NF3 (210) surface (#203); r²SCAN+rVV10 (remark: perhaps lowered by a distortion); surface energy σ: 0.03 J/m2
SbSiSe3 (012) surface (#14); r²SCAN+rVV10 (remark: may be polar); surface energy σ: 0.41 J/m2
ZnAlNOF6 (Pnma), (011) surface; DFT-r2SCAN; surface energy σ: 0.47 J/m2
W4Ta5B2 (112) surface (#59); DFT-r2SCAN; surface energy σ: 3.30 J/m2
Pt2SrGe2 (201) surface (#14); DFT-r2SCAN; surface energy σ: 0.95 J/m2
Sr6ScAlB6O18 (11-20) surface (#148); DFT-r2SCAN; surface energy σ: 1.05 J/m2
SnBe7Te8 (11-21) surface (#156); DFT-PBEsol; surface energy σ: 0.46 J/m2
LaInSe2 (Amm2), (100) surface; r²SCAN+rVV10; surface energy σ: 0.78 J/m2